{"formula": "α-quartz silica", "sg": "No. 154", "case": "nitrogen-nitrogen pair (N_O–N_O), charge +1, spin 1/2, about C1 symmetry, nucleus: O with 2 Si at 1.60 to 1.62 Å, 2.74 Å from the atom with the most spin", "xc": "DD-PBE0 on HSE06 geometries", "isotropic ¹⁷O hyperfine constant A_iso [MHz]": -4.39, "anisotropic ¹⁷O hyperfine coupling constant b (A∥ = a + 2b) [MHz]": -3.48, "eQV_zz/h at the ¹⁷O nucleus [MHz]": -5.53, "spin density integrated over the atom's Voronoi cell [electrons]": 0.017}
{"formula": "the gas-phase reaction ZnF(OH) → Zn(OH) + F", "xc": "a collision-limit estimate on ωB97M-V//PBE0-D3(BJ)", "remark": "not checked against measurements", "upper-bound log10 k(p→∞) at 200 °C, with k in s⁻¹": -39.4, "upper-bound log10 k(p→∞) at 300 °C, with k in s⁻¹": -29.6, "upper-bound log10 k(p→∞) at 400 °C, with k in s⁻¹": -22.7}
{"formula": "Sn at the bcc Mo Σ11 (332)[11̄0] symmetric tilt boundary", "case": "one solute per 0.93 nm² of boundary area", "xc": "RPBE", "remark": "only its sign in r2SCAN was checked against measurements", "Rice-Wang embrittlement energy per solute atom, signed negative for embrittlers and positive for cohesion enhancers, solute at its lowest-energy site on either fracture surface [eV]": -1.84}
{"formula": "bare tungsten(110)", "case": "WOCl4 adsorbed, A = 1.13 nm² per cell", "xc": "transition-state theory on optB88-vdW//r²SCAN+rVV10", "remark": "not checked against measurements; the adsorbed molecule has a nearly broken bond", "Arrhenius Ea for molecular desorption at 250 °C [eV]": 4.49, "log10(k_des/s⁻¹) for molecular desorption at 150 °C": -35.4, "log10(k_des/s⁻¹) for molecular desorption at 250 °C": -25.1, "log10(k_des/s⁻¹) for molecular desorption at 350 °C": -18.2, "log10(k_des/s⁻¹) for molecular desorption at 450 °C": -13.2}
{"formula": "gaseous B(SH)2", "case": "name: bis(sulfanyl)boron", "xc": "ωB97M-V//ωB97X-D3(BJ)", "remark": "not checked against measurements", "IP_vert [eV]": 7.95, "adiabatic ionization energy [eV]": 6.81, "EA_v [eV]": 0.59, "EA_ad [eV]": 1.15, "anion VDE [eV]": 1.61}
{"formula": "a-Si₃N₄ with an areal density of 4.3 per nm² for NH₂ and 4.3 per nm² for NH", "case": "RuO4 adsorbed on a full inhibitor layer of benzenethiol (bound by PhSH + NH2* → C6H5S* + NH3; 3.4 per nm²), less one molecule per cell,, A = 1.16 nm² per cell", "xc": "r²SCAN+rVV10", "remark": "one patch of a glass that a learned potential made; the slab has a lower form", "nearest-neighbor distance from the molecule's Ru to surface N [Å]": 2.53, "z(Ru, precursor) − z(top heavy atom, undisturbed layer) [Å]": -0.7, "net molecular charge in the adsorbed state (Bader partitioning) [e]": -0.21}
{"formula": "InP(100)-(2×2), ending in P dimers with one H each", "case": "etch step *In + *PH2 + HF(g) → *In-F + PH3(g) (HF turning PH2 into PH3; once the site has reacted with 1 HF), surface area of 1.39 nm² per cell", "xc": "HSE06-D3(BJ)//r²SCAN+rVV10", "remark": "not checked against measurements; a better way to the gas may need less; a spin crossing wasn't calculated; its electronic state is in doubt", "Ea,overall (largest rise from any state to a later one, incl. desorption) [eV]": 3.04}
{"formula": "hydroxylated monoclinic ZrO2(-111), with 4.5 bridging OH per nm²", "case": "C atom (bonded to O and 2 C, and to O of the surface) of intact adsorbed acetylacetone (enol), coverage 0.75 per nm²", "xc": "PBEsol ΔSCF on r²SCAN+rVV10 geometries", "remark": "not checked against measurements; at best metastable, as a reacted form is lower; a bond of the surface opens", "C 1s core-level binding energy shift ΔEB referenced to C bonded to O and 2 C in the free Hacac molecule (1.25, 1.43 and 1.50 Å from its heavy neighbors) [eV]": 0.03}
{"formula": "P42/nmc-phase ZrO₂ whose cation sites are 12.5% Y and whose O sites are 3.12% vacant, the vacancies compensating the dopant", "case": "fully relaxed Zr₂₈Y₄O₆₂ supercell, one special quasi-random structure", "xc": "r²SCAN+rVV10", "direction-averaged optical permittivity": 4.95}
{"formula": "amorphous Al₂O₃ surface with an OH density of 7.2 nm⁻²", "case": "MoO2Cl2 adsorbed on a full inhibitor layer of CF3COOH (bound by CF3COOH + OH* → C2O2F3* + H2O; 3.6 per nm²), less one molecule per cell,, 1.11 nm² periodic slab, gas held at 10 Pa", "xc": "transition-state theory on rev-vdW-DF2//r²SCAN+rVV10", "remark": "not checked against measurements; one patch of a glass that a learned potential made; the slab has a lower form; with estimated vibrations", "log10 of the equilibrium site occupancy (fraction of sites) by the intact molecule at 400 °C, neglecting reactions": -7.6}
{"formula": "HfB2", "sg": "P6/mmm", "case": "Cu migration by the vacancy mechanism, on Hf's site, paired with a vacancy of Hf", "xc": "PBEsol on r²SCAN geometries", "remark": "not checked against measurements; may not be converged with the cell's size", "vacancy–solute binding energy, positive for attraction [eV]": -0.18}
{"formula": "inward transport of atomic phosphorus at the Al₃Ta (110) facet terminated by aluminum", "case": "1.4 P atoms/nm², from its most stable site on the surface to that 2.15 to 5 Å deep", "xc": "BEEF-vdW on rescaled rev-vdW-DF2 geometries", "remark": "not checked against measurements; the saddle leads to a state with a displaced host atom", "Ea (overall, without ZPE) [eV]": 4.84}
{"formula": "interstitially incorporated Cu in amorphous ZrB₂", "case": "initially placed in the largest voids and relaxed, averaged over sites", "xc": "PBEsol on r²SCAN geometries", "remark": "the same calculation in r2SCAN missed its lab check; a learned potential made the glass; single hops understate the barrier to diffusion", "lowest barrier for a single hop [eV]": 2.03, "E_sol at the saddle point of the easiest hop, referenced to bulk Cu [eV]": 1.95}
{"formula": "2H-stacked WSe₂ (P63/mmc) in which arsenic substitutes for 1.56% of the selenium atoms (impurity density 5.0×10²⁰ cm⁻³)", "case": "bulk layered structure, periodically repeated neutral impurities, r2SCAN+rVV10 lattice of the pure host, spin-orbit coupling not included", "xc": "LAK on r²SCAN+rVV10 geometries", "remark": "the same calculation in HSE06 missed its lab check", "calculated band gap change of the undoped host at the same hole concentration in a jellium background [eV]": 0.001}
{"formula": "Ge(100)-(2×1), with one H on each dimer atom", "case": "etch step (*Ge)2(*GeH)GeH + H2(g) → (*Ge)(*GeH)GeH2 + *GeH (H2 breaking the Ge-Ge back bond), 1.28 nm² cell", "xc": "HSE06-D3(BJ)//r²SCAN+rVV10", "remark": "not checked against measurements", "reactant adsorption energy (negative if bound) [eV]": -0.09, "energy of reaction (infinitely separated reactants to product) [eV]": 0.75}
{"formula": "Mo((CH3)3CN)(NH3) adsorbed on Mo/N-terminated β-Mo2N(001)", "xc": "RPBE//rev-vdW-DF2", "remark": "the same calculation in rev-vdW-DF2 missed its lab check", "formation energy taking Mo(s), CH₄(g), NH₃(g) and H₂(g) as the reference states [eV]": 4.26}
{"formula": "AlHCl₂/Rh(111) adsorption system", "xc": "rev-vdW-DF2", "remark": "this method missed its lab check on binding energies", "harmonic free energy of adsorption at 10 Pa and 200 °C [eV]": -1.61, "harmonic free energy of adsorption at 10 Pa and 300 °C [eV]": -1.36, "harmonic free energy of adsorption at 10 Pa and 400 °C [eV]": -1.11}
{"formula": "InGaZnO₄ in a low-density amorphous state at 5.24 g/cm³", "case": "Zn atom (bonded to 4 O at 1.88 to 2.21 Å), quenched, defect-free, sample ID 2", "xc": "r²SCAN with semicore states", "remark": "such values missed their lab check; a learned potential made the glass; the sign means little, as η is near 1", "zinc-67 quadrupolar coupling C_Q [MHz]": -32.7}
{"formula": "zinc-blende aluminum phosphide", "case": "sulfur-for-phosphorus substitution (S_P), [defect] = 1×10²⁰ cm⁻³, q = +1, ignoring scattering from mobile carriers", "xc": "r²SCAN + T-matrix and Boltzmann transport", "remark": "this method missed its lab check on dopants that give free carriers", "average phonon-defect scattering rate at 1 THz due to the mass difference only [ns⁻¹]": 5.4e-05, "average phonon-defect scattering rate at 1.5 THz due to the mass difference only [ns⁻¹]": 0.00030, "average phonon-defect scattering rate at 2 THz due to the mass difference only [ns⁻¹]": 0.0011, "average phonon-defect scattering rate at 3 THz due to the mass difference only [ns⁻¹]": 0.0088, "average phonon-defect scattering rate at 4 THz due to the mass difference only [ns⁻¹]": 0.045, "average phonon-defect scattering rate at 6 THz due to the mass difference only [ns⁻¹]": 0.057}
{"formula": "bare Ir(111)", "case": "surface Ir atom (bonded to 9 Ir, and to S of the adsorbate; 0.1 Å above the adsorbate-free surface's top heavy atom) beside intact adsorbed BuSH, coverage 0.98 per nm²", "xc": "PBEsol ΔSCF on r²SCAN+rVV10 geometries", "remark": "its lab check passed, but had no case like this", "Ir 4f7/2 binding energy (referenced to the Fermi level, calibrated to one measured line) [eV]": 60.67, "Ir 4f7/2 binding energy shift relative to the substrate peak [eV]": -0.14}
{"formula": "HfCl4", "sg": "P2/c", "xc": "rev-vdW-DF2", "remark": "not checked against measurements; has imaginary modes", "heat of formation [eV atom⁻¹]": -1.99, "experiment": "formation enthalpy = -991 kJ/mol"}
{"formula": "tetragonal (P42/nmc) Hf₀.₅Zr₀.₅O₂ doped with W on 6.25% of the cation sites and charge-compensating vacancies on 3.12% of the cation sites", "case": "fully relaxed Zr₁₅Hf₁₄W₂O₆₄ supercell, one special quasi-random structure", "xc": "HSE06 on r²SCAN+rVV10 geometries", "remark": "not checked against measurements; the tetragonal cell is distorted, and is tetragonal only on average", "calculated band gap (counting any defect levels) [eV]": 4.38}
{"formula": "the aqueous cleavage of the Ge-Ge bond of GeF3-GeH3 (a cluster model of germanium) by water", "case": "3 further explicit waters, in pure water, associative path", "xc": "r²SCAN-D4/SMD//B3LYP-D4", "remark": "this method missed its lab check; no saddle was found, so a constrained structure stands in for it", "relative Gibbs energy of TS1 (Ge-O formation, 25 °C, separated reactants taken as zero) [kJ mol⁻¹]": 25.0}
{"formula": "bare ruthenium(0001)", "case": "trichloro(cyclopentadienyl)hafnium adsorbed on a full inhibitor layer of butanethiol (bound by BuSH → C4H9S* + ½ H2; 5.7 per nm²), A = 1.57 nm² per cell", "xc": "optB88-vdW//r²SCAN+rVV10", "remark": "not checked against measurements", "non-dissociative adsorption energy (negative if bound) [eV]": -0.64}
{"formula": "interstitial In in organosilicate glass (SiCOH) where methyl groups number one-third of the Si atoms", "case": "charge 0 e, most stable site in each amorphous cell, cell-averaged", "xc": "HSE06 on r²SCAN geometries", "remark": "not checked against measurements; the glass is a bond-switching model", "insertion energy relative to an isolated In atom [eV]": -0.06}
{"formula": "gas-phase dissociative electron attachment e⁻ + MoO(NMe2) → MoO⁻ + NMe2", "xc": "PBE0-D3(BJ)//ωB97X-D3(BJ)", "remark": "not checked against measurements; a ground state's spin is unsure", "0 K thermochemical threshold energy [eV]": 2.60}
{"formula": "gas-phase electron-impact dissociative ionization e + MoO₂H₂ → Mo(O)H₂⁺ + O + 2e", "xc": "PBE0-D3(BJ)//ωB97X-D3(BJ)", "remark": "not checked against measurements", "0 K thermochemical threshold energy [eV]": 14.63}
{"formula": "amorphous In-Zn oxide (In:Zn = 1:1)", "case": "Zn atom (bonded to 4 O; 3.76 Å from the defect) at an O vacancy holding one H (charge -1; as H on metal; the missing O was bonded to 3 In and 1 Zn; nearest metals In at 1.7 Å, In at 2.3 Å, In at 2.5 Å, In at 2.5 Å and Zn at 3.5 Å)", "xc": "LAK on r²SCAN geometries", "remark": "such values missed their lab check; a learned potential made the glass; it may ionize in a larger cell; metals trap two of the electrons, and in HSE06 such forms are almost never as stable as charge +1", "zinc-67 quadrupolar coupling C_Q [MHz]": 26.1}
{"formula": "amorphous mixed oxide of indium, gallium and zinc in the atomic proportions 5:1:3", "case": "O atom (bonded to 3 In and 1 Zn; 3.13 Å from the defect) at an O vacancy holding two H (charge 0; as two H on metals; the missing O was bonded to 3 In and 1 Zn; nearest metals In at 1.9 Å, In at 2.5 Å, In at 2.5 Å, Zn at 2.6 Å and In at 3.6 Å)", "xc": "r²SCAN", "remark": "not checked against measurements; a learned potential made the glass; with the core hole its sign may differ", "initial-state O 1s core-level binding energy shift relative to the O average in the defect-free film [eV]": 0.33, "O 1s BE shift (initial state only, same atom, defective minus pristine) [eV]": 0.08}
{"formula": "gas-phase reaction SiCl3(acac) → SiCl3 + acac", "case": "acac: acetylacetonato", "xc": "CCSD(T)//PBE0-D3(BJ)", "remark": "not checked against measurements", "bond dissociation enthalpy at 298 K [kJ mol⁻¹]": 402.9}
{"formula": "ZnTe", "sg": "F-43m", "case": "intrinsic stacking fault on (111), with 2×10²⁰ free electrons per cm³", "xc": "HSE06 on r²SCAN geometries", "remark": "not checked against measurements", "fault energy per unit area [mJ/m²]": 19.0}
{"formula": "single Mo atom on suspended single-layer 1H-NbS₂ with one V_S in the top face", "xc": "rev-vdW-DF2", "remark": "not checked against measurements; a trap on the path costs more to leave; from below, a trap on the path costs more to leave", "penetration barrier from above, relative to the landing site [eV]": 1.47, "Ea for penetration of the sheet from below, from the landing site [eV]": 1.52}